Calculated properties

- Ti3Cu4Ga2 [P-62m]: MACE-MPA-0 (machine-learned potential) C$_{44}$ 70.50 GPa, Poisson's ratio (Voigt–Reuss–Hill average) 0.321, isotropic aggregate V$_{P}$ 5.433 km/s, transverse elastic wave velocity in the polycrystal 2.791 km/s, Debye temperature from elastic constants 381.1 K
- Sc$_{2}$In$_{2}$YN$_{5}$ [R3m]: PET-OMat-S (machine-learned potential) C$_{44}$ 77.32 GPa, Poisson's ratio (Voigt–Reuss–Hill average) 0.265, isotropic aggregate V$_{P}$ 6.893 km/s, transverse elastic wave velocity in the polycrystal 3.900 km/s, Debye temperature from elastic constants 552.8 K
- Cr$_{8}$Al$_{3}$C [P422]: PET-OMat-S (machine-learned potential) C$_{44}$ 72.98 GPa, Poisson's ratio (Voigt–Reuss–Hill average) 0.345, isotropic aggregate V$_{P}$ 6.382 km/s, transverse elastic wave velocity in the polycrystal 3.101 km/s, Debye temperature from elastic constants 453.4 K
- CaZnCl$_{4}$ [I4$_{1}$/a]: PBEsol C$_{44}$ 12.59 GPa, highest Γ-point phonon frequency of the simulation cell 295.1 1/cm, Poisson's ratio (Voigt–Reuss–Hill average) 0.334, isotropic aggregate V$_{P}$ 4.545 km/s, transverse elastic wave velocity in the polycrystal 2.271 km/s, Debye temperature from elastic constants 268.1 K
- Hf4C3N [P4/mmm]: PET-MAD-S 1.6 (machine-learned potential) C$_{44}$ 151.5 GPa, Poisson's ratio (Voigt–Reuss–Hill average) 0.191, isotropic aggregate V$_{P}$ 5.925 km/s, transverse elastic wave velocity in the polycrystal 3.661 km/s, Debye temperature from elastic constants 521.1 K
- ZnHgSe2 [P3m1]: PBEsol C$_{44}$ 16.26 GPa, Poisson's ratio (Voigt–Reuss–Hill average) 0.351, isotropic aggregate V$_{P}$ 3.415 km/s, transverse elastic wave velocity in the polycrystal 1.637 km/s, Debye temperature from elastic constants 186.2 K
- V$_{5}$Al [P4/mmm]: PET-OMat-S (machine-learned potential) C$_{44}$ 22.09 GPa, Poisson's ratio (Voigt–Reuss–Hill average) 0.381, isotropic aggregate V$_{P}$ 6.114 km/s, transverse elastic wave velocity in the polycrystal 2.679 km/s, Debye temperature from elastic constants 375.0 K
- BaAlAu2Ga [I-4m2]: PET-OMat-S (machine-learned potential) C$_{44}$ 26.38 GPa, Poisson's ratio (Voigt–Reuss–Hill average) 0.365, isotropic aggregate V$_{P}$ 2.930 km/s, transverse elastic wave velocity in the polycrystal 1.351 km/s, Debye temperature from elastic constants 157.7 K